Computed values

According to rev-vdW-DF2//r2SCAN+rVV10, the reaction HfCp(NMe2)3 → Hf(C5H5)(NMe2)2* + NMe2* (HfCp(NMe2)3 = (cyclopentadienyl)tris(dimethylamido)hafnium) at a full inhibitor layer of trimethoxy(propyl)silane (bound by Si(nPr)(OMe)3 → SiC6H15O3* + ½ H2; 1.9 per nm²) on bare Ru(0001) slab (supercell area of 1.57 nm²) (remark: not checked against measurements; a product has no bond to the surface, and might desorb; the inhibitors move aside, over an unknown barrier) has a ΔE_rxn (separated reactants → adsorbed products) of 1.52 eV.
According to scalar-relativistic PBE0, the Cs + Hg system (two neutral atoms in free space) (energy: CM frame, scattering: classical, potential: repulsive part, state: lowest found) (remark: not checked against measurements) has a σm at 100 eV of 6.13 Å², a σm at 300 eV of 3.99 Å², a σm at 1000 eV of 2.33 Å² and a σm at 3000 eV of 1.30 Å².
According to PBEsol ΔSCF on r2SCAN+rVV10 geometries, a surface O atom (bonded to H and 5 Mg; donating an H bond to Cl; 0.1 Å above the adsorbate-free surface's top heavy atom) beside reacted HCl (split into Cl (on Mg) and H (on O)) on bare MgO(100) (coverage 0.71 per nm²) (remark: its lab check passed, but had no case like this; other products may be lower) has an O 1s core-electron binding energy (CEBE) from the adsorbate-free substrate's vacuum level on a scale anchored to one measured line of 536.01 eV and an O 1s core-level shift with respect to the substrate line of 1.97 eV.
At the HSE06-D3(BJ)//r2SCAN+rVV10 level, the reaction Mo(C6H6)2 → Mo(C6H6)* + C6H6 at a full inhibitor layer of (dimethylamino)trimethylsilane (bound by SiMe3(NMe2) + H* → SiC3H9* + C2H7N; 2.7 per nm²), less one molecule per cell, on OH-terminated amorphous Al₂O₃ (7.2 OH nm⁻²) (supercell area of 1.11 nm²) (remark: not checked against measurements; a structure isn't fully relaxed; one patch of a glass that a learned potential made; the slab has a lower form) shows a ΔE_rxn (separated reactants → separated products) of 1.24 eV.
According to r2SCAN ΔSCF on r2SCAN+rVV10 geometries, an O atom (in C8H11O2Si; bonded to C and Si; one of 2 alike) of the adsorbed product of the step Si-H* + SiPh(OMe)3 → Si-SiPh(OMe)2* + MeOH on hydrogen-passivated Si(100)-2×1 surface with a single H on every dimer atom (adsorbed at a surface density of 0.85 × 10¹⁴ per cm²) (remark: its lab check passed, but had no case like this; the product may have lower forms) has an O 1s core-electron binding energy (CEBE) from the adsorbate-free substrate's vacuum level on a scale anchored to one measured line of 536.77 eV.
At the harmonic transition-state theory on r2SCAN+rVV10//rev-vdW-DF2 level, the cleavage of adsorbed SiCl₃F into adsorbed SiCl₂F and one Cl adatom on the Si-terminated (021) face of TiSi₂ in the C49 structure (lattice constants ordered a < c < b) (remark: the same calculation in rev-vdW-DF2 missed its lab check on barriers; the saddle is mainly another motion than the bond's breaking) shows a log10 of the forward rate constant in s⁻¹ at 200 °C of 6.1, a log10 of the forward rate constant in s⁻¹ at 300 °C of 7.1, a log10 of the forward rate constant in s⁻¹ at 400 °C of 7.9, a lg(k_rev/s⁻¹) at 300 °C, site-normalised, unit coverages of -3.4 and a log10 of the reactive sticking probability at 300 °C of -6.3.
According to r2SCAN ΔSCF on r2SCAN+rVV10 geometries, a C atom (in C10H12HfLaO3; bonded to H, 2 C and La; one of 10 alike) of the adsorbed product of the step Hf-O-H* + LaCp3 → Hf-O-La(C5H5)2* + CpH (earlier: HfCl4 binds at O-H and loses Cl as HCl, then H2O replaces the grafted group's Cl with OH, releasing HCl (three times)) on α-cristobalite SiO₂(101) surface with 4.9 single silanol groups per nm² (adsorbed at a surface density of 0.61 × 10¹⁴ per cm²) (remark: its lab check passed, but had no case like this; the product may have lower forms; less sure, as electrons probably drifted into a level that the hole pulls down) has a C 1s core-electron binding energy (CEBE) from the adsorbate-free substrate's vacuum level on a scale anchored to one measured line of 289.69 eV.
At the rev-vdW-DF2 level, an ordered monolayer of the alcohol C4H10O (R-OH → RO* + H*, R = butyl, H* on a surface anion) on (-111) face of bare monoclinic HfO₂ (coverage 2.29 molecules nm⁻², 1 per surface cell) (remark: this kind of calculation missed its lab check; such tilts were far too large) shows a cant angle of the chains from the surface normal of 74 degrees.
At the r2SCAN+rVV10 level, N_O at the 180° domain wall on (010) in polar orthorhombic HfO₂ (space group Pca2_1) (with the tetragonal pattern reversed and the polar layers in register, which is locally Pbca, at +1% biaxial strain across the polar axis, charge -1, defect at (0.25, 0.25, 0.25) of the non-polar parent's cell, 4-fold O site, one defect per 53 Å² of wall) shows a shortest bond length of N at its most favourable position at the domain wall of 2.11 Å, a Bader charge of N at its most stable site at the domain wall of -1.73 e, a shortest N bond length in the preferred domain of 2.09 Å and an AIM charge of N (Bader partitioning) in the domain of lowest energy of -1.74 e.
According to DFT (PBEsol), the bcc Mo(110) / Zr-terminated CuAl2-type Zr2Si(110) junction (stacking listed from the bottom, 10:3 coincidence supercell, up to 1.5% strain, close-packed rows aligned) (remark: the same calculation in r2SCAN missed its lab check; an idealized interface) has a work of adhesion between the lower Mo and the upper Zr₂Si of 4.36 J/m2.
According to r2SCAN+rVV10, a single Cu adatom on W(110) under 3% of biaxial tension (remark: not checked against measurements) has an Ea for hopping along the fast-diffusion direction of 0.355 eV.
At the PW6B95-D3(BJ)//ωB97X-D3(BJ) level, the gas-phase reaction between GeH₄ and atomic Cl yielding GeH₃ and HCl by abstraction shows an enthalpy change from reactants to products at 298 K of -73.9 kJ mol⁻¹.